Simulation summary

PBEsol predicts that polar orthorhombic (Pca21) HfO2 with Al on 3.12% of the cation sites, Y on 3.12% of the cation sites and compensating vacancies on 1.56% of the O sites (stress-free, one quasi-random Hf30AlYO63 cell, uniform polarization reversal with the polar and spacer layers swapping roles) (remark: the same calculation in r2SCAN+rVV10 missed its lab check; another path to the same state is lower; real films switch at far lower fields) has an ideal coercive field from the steepest point of the switching energy profile, forward of 15.2 MV/cm and a theoretical intrinsic coercivity from the steepest slope of the polarization-reversal path, backward of 11.6 MV/cm.

r2SCAN+rVV10 predicts that vacancy-compensated Zn-doped Pca2₁ ZrO2, Zn on 3.12% of cation sites and vacancies on 1.56% of O sites ((111) film at +2% biaxial strain, one quasi-random Zr31ZnO63 cell, uniform polarization reversal with oxygen crossing the cation planes, through Pbcm) (remark: this method missed its lab check; real films switch at far lower fields) has an ideal coercive field from the steepest point of the switching energy profile, forward of 14.5 MV/cm and a theoretical intrinsic coercivity from the steepest slope of the polarization-reversal path, backward of 13.6 MV/cm.

LDA predicts that Zn and Sn co-doped wurtzite AlN (12.5% and 12.5% of cation sites, respectively) (stress-free, one quasi-random Al36Zn6Sn6N48 cell, uniform polarization reversal through the layered hexagonal structure) (remark: the same calculation in r2SCAN+rVV10 missed its lab check; real films switch at far lower fields) has an ideal coercive field from the steepest point of the switching energy profile, forward of 27.9 MV/cm and a theoretical intrinsic coercivity from the steepest slope of the polarization-reversal path, backward of 27.0 MV/cm.

PBEsol predicts that Zn and Si co-doped wurtzite Al0.75Sc0.25N (4.17% and 4.17% of cation sites, respectively) (stress-free, one quasi-random Al32Sc12Si2Zn2N48 cell, uniform polarization reversal through the layered hexagonal structure) (remark: the same calculation in r2SCAN+rVV10 missed its lab check; real films switch at far lower fields) has an ideal coercive field from the steepest point of the switching energy profile, forward of 14.0 MV/cm and a theoretical intrinsic coercivity from the steepest slope of the polarization-reversal path, backward of 14.0 MV/cm.

PBEsol predicts that wurtzite ZnO with Al on 4.17% of the cation sites and compensating vacancies on 2.08% of the cation sites (stress-free, one quasi-random Zn45Al2O48 cell, uniform polarization reversal through the layered hexagonal structure) (remark: the same calculation in r2SCAN+rVV10 missed its lab check; real films switch at far lower fields) has an ideal coercive field from the steepest point of the switching energy profile, forward of 16.6 MV/cm and a theoretical intrinsic coercivity from the steepest slope of the polarization-reversal path, backward of 18.4 MV/cm.

PBEsol predicts that wurtzite Zn0.67Mg0.33O with uncompensated vacancies on 4.17% of the O sites (stress-free, one quasi-random Zn32Mg16O46 cell, uniform polarization reversal through the layered hexagonal structure) (remark: the same calculation in r2SCAN+rVV10 missed its lab check; real films switch at far lower fields) has an ideal coercive field from the steepest point of the switching energy profile, forward of 12.2 MV/cm and a theoretical intrinsic coercivity from the steepest slope of the polarization-reversal path, backward of 12.2 MV/cm.

r2SCAN+rVV10 predicts that wurtzite-type AlN doped with hafnium on 2.08% of the cation sites and carbon on 2.08% of the anion sites (stress-free, one quasi-random Al47HfCN47 cell, uniform polarization reversal through the layered hexagonal structure) (remark: this method missed its lab check; real films switch at far lower fields) has an ideal coercive field from the steepest point of the switching energy profile, forward of 30.1 MV/cm and a theoretical intrinsic coercivity from the steepest slope of the polarization-reversal path, backward of 29.3 MV/cm.

r2SCAN+rVV10 predicts that polar orthorhombic HfO2 doped with 3.12% Sr (cation-site basis) with both compensating (1.56%) and uncompensated (1.56%) vacancies on the O sites (stress-free, one quasi-random Hf31SrO62 cell, uniform polarization reversal with oxygen crossing the cation planes, through Pbcm) (remark: this method missed its lab check; real films switch at far lower fields) has an ideal coercive field from the steepest point of the switching energy profile, forward of 17.7 MV/cm and a theoretical intrinsic coercivity from the steepest slope of the polarization-reversal path, backward of 18.0 MV/cm.

PBEsol gives polar orthorhombic (Pca21) HfO2 with N on 3.12% of the anion sites and compensating vacancies on 1.56% of the O sites ((001) film at 0% biaxial strain, Hf32O61N2 cell, uniform polarization reversal with oxygen crossing the cation planes, through Pbcm) (remark: the same calculation in r2SCAN+rVV10 missed its lab check; real films switch at far lower fields) an ideal coercive field from the steepest point of the switching energy profile, forward of 20.2 MV/cm and a theoretical intrinsic coercivity from the steepest slope of the polarization-reversal path, backward of 19.4 MV/cm.

PBEsol gives polar Pca2₁ Hf0.5Zr0.5O2 with cation-site Sc and anion-site H fractions of 6.25% and 3.12% respectively (stress-free, one quasi-random Hf15Zr15Sc2O62H2 cell, uniform polarization reversal with oxygen crossing the cation planes, through Pbcm) (remark: the same calculation in r2SCAN+rVV10 missed its lab check; real films switch at far lower fields) an ideal coercive field from the steepest point of the switching energy profile, forward of 15.4 MV/cm and a theoretical intrinsic coercivity from the steepest slope of the polarization-reversal path, backward of 15.3 MV/cm.

r2SCAN gives vacancy-compensated Mg-doped Pca2₁ ZrO2, Mg on 6.25% of cation sites and vacancies on 3.12% of O sites ((001) film at 0% biaxial strain, one quasi-random Zr30Mg2O62 cell, uniform polarization reversal with oxygen crossing the cation planes, through Pbcm) (remark: the same calculation in r2SCAN+rVV10 missed its lab check; the polar phase is strongly distorted; includes an atom's hop to another site; real films switch at far lower fields) an ideal coercive field from the steepest point of the switching energy profile, forward of 21.6 MV/cm and a theoretical intrinsic coercivity from the steepest slope of the polarization-reversal path, backward of 12.7 MV/cm.

r2SCAN predicts that Ge/Ce co-substituted Pca2₁ Hf0.5Zr0.5O2 (Ge on 3.12% of cation sites, Ce on 3.12% of cation sites) (stress-free, one quasi-random Hf15Zr15GeCeO64 cell, uniform polarization reversal with oxygen crossing the cation planes, through Pbcm) (remark: the same calculation in r2SCAN+rVV10 missed its lab check; real films switch at far lower fields) has an ideal coercive field from the steepest point of the switching energy profile, forward of 15.9 MV/cm and a theoretical intrinsic coercivity from the steepest slope of the polarization-reversal path, backward of 16.8 MV/cm.

PBEsol predicts that nitrogen-doped polar orthorhombic ZrO2 (space group Pca2_1), N on 3.12% of anion sites, compensating V_O on 1.56% of O sites ((111) film at +2% biaxial strain, Zr32O61N2 cell, uniform polarization reversal with the polar and spacer layers swapping roles) (remark: the same calculation in r2SCAN+rVV10 missed its lab check; real films switch at far lower fields) has an ideal coercive field from the steepest point of the switching energy profile, forward of 6.8 MV/cm and a theoretical intrinsic coercivity from the steepest slope of the polarization-reversal path, backward of 3.7 MV/cm.

PBEsol predicts that Ba/W co-substituted Pca2₁ ZrO2 (Ba on 3.12% of cation sites, W on 3.12% of cation sites) (stress-free, one quasi-random Zr30BaWO64 cell, uniform polarization reversal through the tetragonal structure) (remark: the same calculation in r2SCAN+rVV10 missed its lab check; real films switch at far lower fields) has an ideal coercive field from the steepest point of the switching energy profile, forward of 7.4 MV/cm and a theoretical intrinsic coercivity from the steepest slope of the polarization-reversal path, backward of 7.9 MV/cm.

r2SCAN gives vacancy-compensated Be-doped Pca2₁ Hf0.5Zr0.5O2, Be on 3.12% of cation sites and vacancies on 1.56% of O sites ((001) film at 0% biaxial strain, one quasi-random Zr16Hf15BeO63 cell, uniform polarization reversal through the tetragonal structure) (remark: the same calculation in r2SCAN+rVV10 missed its lab check; the tetragonal structure is distorted; real films switch at far lower fields) an ideal coercive field from the steepest point of the switching energy profile, forward of 12.2 MV/cm and a theoretical intrinsic coercivity from the steepest slope of the polarization-reversal path, backward of 9.3 MV/cm.

r2SCAN+rVV10 predicts that polar orthorhombic HfO2 (space group 29) with a cation-site Ce fraction of 12.5% ((001) film at -2% biaxial strain, one quasi-random Hf28Ce4O64 cell, uniform polarization reversal through the tetragonal structure) (remark: this method missed its lab check; real films switch at far lower fields) has an ideal coercive field from the steepest point of the switching energy profile, forward of 14.8 MV/cm and a theoretical intrinsic coercivity from the steepest slope of the polarization-reversal path, backward of 14.0 MV/cm.

r2SCAN predicts that w-Al0.75Sc0.25N with 6.25% Hf and 2.08% compensating vacancies on the cation sublattice ((0001) film at +2% biaxial strain, one quasi-random Al32Sc12Hf3N48 cell, uniform polarization reversal through the layered hexagonal structure) (remark: the same calculation in r2SCAN+rVV10 missed its lab check; real films switch at far lower fields) has an ideal coercive field from the steepest point of the switching energy profile, forward of 13.4 MV/cm and a theoretical intrinsic coercivity from the steepest slope of the polarization-reversal path, backward of 12.7 MV/cm.

r2SCAN predicts that polar orthorhombic (Pca21) ZrO2 with N on 1.56% of the anion sites and Cl on 1.56% of the anion sites (stress-free, Zr32O62NCl cell, uniform polarization reversal with oxygen crossing the cation planes, through Pbcm) (remark: the same calculation in r2SCAN+rVV10 missed its lab check; real films switch at far lower fields) has an ideal coercive field from the steepest point of the switching energy profile, forward of 13.6 MV/cm and a theoretical intrinsic coercivity from the steepest slope of the polarization-reversal path, backward of 13.4 MV/cm.

r2SCAN+rVV10 predicts that Mg/Nb co-substituted Pca2₁ ZrO2 (Mg on 6.25% of cation sites, Nb on 12.5% of cation sites) (stress-free, one quasi-random Zr26Nb4Mg2O64 cell, uniform polarization reversal through the tetragonal structure) (remark: this method missed its lab check; real films switch at far lower fields) has an ideal coercive field from the steepest point of the switching energy profile, forward of 6.8 MV/cm and a theoretical intrinsic coercivity from the steepest slope of the polarization-reversal path, backward of 9.7 MV/cm.

PBEsol predicts that Be and Sn co-doped wurtzite AlN (8.33% and 8.33% of cation sites, respectively) (stress-free, one quasi-random Al40Be4Sn4N48 cell, uniform polarization reversal through the layered hexagonal structure) (remark: the same calculation in r2SCAN+rVV10 missed its lab check; real films switch at far lower fields) has an ideal coercive field from the steepest point of the switching energy profile, forward of 24.1 MV/cm and a theoretical intrinsic coercivity from the steepest slope of the polarization-reversal path, backward of 25.1 MV/cm.